First-principles data

A nearest-neighbor Cl_O–Y_Al pair in corundum (aluminum oxide) (charge 0, spin 1/2, about C1 symmetry, nucleus: Al with 5 O at 1.78 to 2.03 Å and 1 Cl at 2.12 Å, 4.15 Å from the atom with the most spin) was studied in DD-PBE0 on HSE06 geometries (remark: this charge is never the stable one), where its quadrupole coupling eQVzz/h of ²⁷Al equals -7.21 MHz and its net spin on the atom (in its Voronoi cell) equals 0.034 electrons. Within HSE06, a nearest-neighbor S_N–v_Al pair in wurtzite aluminum nitride (No. 186) (charge +1, spin 3/2, about Cs symmetry, nucleus: Al with 4 N at 1.88 to 1.89 Å, 1.88 Å from the atom with the most spin, mean of 2 alike, the lower in isotropic coupling's size of 2 such) (remark: the ground state is unsure) is found to have a quadrupole coupling eQVzz/h of ²⁷Al of 3.96 MHz, a field-gradient asymmetry η of 0.04, a net spin on the atom (in its Voronoi cell) of 0.001 electrons, a net s spin on the atom (in its PAW sphere) of -0.003 electrons, a net p spin on the atom (in its PAW sphere) of -0.005 electrons and a net d spin on the atom (in its PAW sphere) of 0.004 electrons.